Simulation summary

Within r²SCAN, the (101) surface of ErFe2Si2 (space group I4/mmm) (ending in half a plane of Er over Fe) is found to have an isotropic surface stress f (tensile positive) of -0.1 N/m.
A (1 0 0) slab of Li2CaGeO4 (space group I-42m) (terminated by 2 O, with Li2CaGe beneath) was studied in r²SCAN, where its perpendicular relaxation of the outermost oxygen atoms away from the slab's central plane equals -0.07 Å.
Y on Th's site in ThCl4 (space group I41/amd) was studied in HSE06 (remark: further charges may be stable), where its (0/-) thermodynamic transition level above the valence band edge equals 0.72 eV and its (0/-) thermodynamic transition level below the conduction band edge equals 4.60 eV.
Si on C's site next to interstitial C in 4H-SiC (space group P63mc) was studied in HSE06 (remark: at or just beyond a band edge in HSE06), where its (0/2-) thermodynamic transition level above the valence band edge equals 3.20 eV and its (0/2-) thermodynamic transition level below the conduction band edge equals -0.06 eV.
Within r2SCAN with HSE06 band edges, S vacancy in SrCa5S6 (space group C2/m) (site 8j at 0.24 0.33 0.75) (remark: further charges may be stable) is found to have an emission FWHM at 300 K for hole capture in charge state +1 of 0.51 eV.
Within r²SCAN, the (001) surface of ScRu2Al (space group P4/mmm) (ending in half a plane of Ru over ScAl) is found to have an isotropic surface stress f (tensile positive) of -1.4 N/m.
A (1 1 1) slab of Gd3ScO (space group Pm-3m) (O-terminated, with Gd3Sc beneath and, on the other side, Gd3Sc-terminated, with O beneath) was studied in r²SCAN, where its average surface energy of the two slab faces equals 1.05 J/m2 and its average tensile surface stress (τ_11 + τ_22)/2 equals -0.5 N/m.
The (100) surface of Ba4Au3Si20 (space group Pm-3n) (ending in 2 Si over 4 Si and, on the other side, ending in 2 Si over BaAu and 4 Si) was studied in r²SCAN, where its average surface energy of the two slab faces equals 1.11 J/m2 and its average tensile surface stress (τ_11 + τ_22)/2 equals -0.1 N/m.
Within r²SCAN, a defect pair of interstitial fluorine and interstitial fluorine in bixbyite In2O3 (space group Ia-3) (remark: F_i–F_i can rearrange into a lower defect; F_i can rearrange into a lower defect) is found to have a complex binding energy (positive means attraction) for (F_i–F_i)′ formed from F_i′ + F_i^{×} of 0.18 eV and a complex binding energy (positive means attraction) for (F_i–F_i)′′ formed from F_i′ + F_i′ of -0.21 eV.
Within r2SCAN+U, a neutral O vacancy in La2NiO4 (space group Cmce) (site 8e at 0.25 0.49 0.25, O-rich) is found to have an energy of formation of 5.13 eV.
VS2 (space group R3m) was studied in HSE06, where its calculated monolayer band gap equals 0.90 eV.
Within r²SCAN, a (1 0 0) slab of V3Cr2Ga (space group P4/mmm) (terminated by half a layer of V, with Cr2Ga beneath) is found to have a local magnetic moment of the topmost V atoms of 2.04 Bohr magnetons.